Calculated properties

* Si, In$_{\mathrm{Si}}$–V$_{\mathrm{Si}}$ pair, charge 0, spin 1/2, about C2h symmetry, nucleus: Si with 3 Si at 2.34 to 2.39 Å and 1 In at 2.86 Å, 3.81 Å from the atom with the most spin, mean of 4 alike: PBEsol on HSE06 geometries (remark: sensitive to the k-mesh; rough, as it's sensitive to the k-mesh; the isotropic part lacks core polarization) isotropic ²⁹Si hyperfine coupling a -39.4 MHz, axial ²⁹Si hyperfine coupling b (A∥ = a + 2b) -5.03 MHz